According to ωB97X-D3(BJ), the pre-reaction complex of the gas-phase oxidative addition MoBr4 + NH3 → MoH(NH2)Br4 (triplet state) has a distance between the N and H atoms whose bond is broken in the reaction of 1.02 Å, a Mayer bond index of the N-H bond that the reaction cleaves of 0.96, a d(Mo–N) for the bond formed by the reaction of 2.27 Å, a MBO of the Mo–N bond that forms in the reaction of 0.43, a d(Mo–H) for the bond formed by the reaction of 2.79 Å and a MBO of the Mo–H bond that forms in the reaction of 0.00.